CaNi2O5 in Pmmn / PBEsol / density of electronic states g(E) within roughly 0.4 eV on either side of the Fermi level 0.535 states/eV per atom / spin polarisation in the vicinity of the Fermi level -18.24 % / highest spin moment of any atom 0.494 Bohr magnetons
Sc4ZrCu in P4/mmm, neutral N interstitial, 24-atom cell, from the pure elements / SevenNet-l3i5 (machine-learned potential) / ΔEf -3.8 eV
hexagonal As1 C1 Nb1 Ta1 in P-6m2 / AM05 / density of electronic states g(E) within roughly 0.4 eV on either side of the Fermi level 0.342 states/eV per atom
tetragonal Nb1 O6 Sr2 Ta1 in P4/mmm, neutral missing tantalum atom, 40-atom cell / PBEsol+DMFT / largest long-lived d-shell local moment in the paramagnetic state 0.197 Bohr magnetons / max. instantaneous d moment 1.450 Bohr magnetons
tetragonal Ni3 Ta2 in P4/nmm, (110) slab, 4.4 Å film / optPBE-vdW / workfunction 4.7 eV
PtCu3Zn4 in Pmma, neutral C interstitial, 32-atom cell, from the pure elements / r2SCAN+SOC (remark: doubtful: it includes the strain energy of another functional's geometry) / ΔEf 3.0 eV
tetragonal Hf1 N2 Zn1 in I-42d / SCAN0 / computed largest eigenvalue gap in the neighborhood of the Fermi level 4.245 eV / computed HOMO-LUMO gap 4.245 eV
orthorhombic Ge1 Mg2 O4 in Pbam, (010) slab, 4.5 Å film / HISS (remark: doubtful: it includes the strain energy of another functional's geometry) / surface energy γ 1.6 J/m2
tetragonal Nb1 S2 in P4₂/mnm / PBEsol / density of electronic states g(E) within roughly 0.4 eV on either side of the Fermi level 0.542 states/eV per atom
rhombohedral Al8 C3 N4 in R-3m, substitutional oxygen impurity at the nitrogen site (site 2 of 2), 1 in 12 / HSE06 (remark: doubtful: it includes the strain energy of another functional's geometry) / substitutional energy -0.7 eV
tetragonal Fe1 Ta1 Ti2 in P4/mmm / BEEF-vdW / density of electronic states g(E) within roughly 0.2 eV on either side of the Fermi level 0.861 states/eV per atom / mean Fermi velocity ⟨vF⟩ 3.249 10⁵ m/s
MgRu2Ge2 in I4/mmm, Ag substituting for Ru, 1 in 10 / HISS / density of electronic states g(E) within roughly 0.4 eV on either side of the Fermi level 0.296 states/eV per atom
orthorhombic Al2 Cu1 Ga1 Ir2 Ti3 in Amm2 / PET-MAD-S 1.6 (machine-learned potential) (remark: without LO-TO splitting) / highest-frequency Γ mode without LO–TO splitting 341 1/cm
orthorhombic Al1 Ga1 Ni1 Ru1 in Pmmm, substitutional silicon impurity at the aluminum site, 1 in 8 / HSE06 / density of electronic states g(E) within roughly 0.4 eV on either side of the Fermi level 0.220 states/eV per atom
orthorhombic Hf1 In6 Rh4 Sc5 in Amm2 / r²SCAN (remark: doubtful) / mixing enthalpy with respect to P-62m Hf₃Rh₂In₃ and P-62m Sc₃Rh₂In₃ -2.466 meV atom⁻¹
RuGa2 in Fddd, (001) surface, 13.0 Å film / LDA (remark: doubtful: it includes the strain energy of another functional's geometry) / surface energy γ 2.1 J/m2